First-principles data

r2SCAN run on Ca2Cu5Al12 (R-3m, No. 166) finished: mean Bader effective charge Q_B of Ca = 1.32 e, mean Bader effective charge Q_B of Cu = -1.16 e, mean Bader effective charge Q_B of Al = 0.26 e
r2SCAN run on Pd4Sn3 (I4/mmm, No. 139) finished: mean Bader effective charge Q_B of Pd = -0.45 e, mean Bader effective charge Q_B of Sn = 0.60 e
r2SCAN run on Y2NiGa2 (C2/m, No. 12) finished: mean Bader effective charge Q_B of Y = 1.61 e, mean Bader effective charge Q_B of Ni = -1.03 e, mean Bader effective charge Q_B of Ga = -1.10 e
r²SCAN+rVV10 run on Y4Bi3Se (Cmmm, No. 65) finished: mean Bader effective charge Q_B of Y = 1.71 e, mean Bader effective charge Q_B of Bi = -1.75 e, mean Bader effective charge Q_B of Se = -1.56 e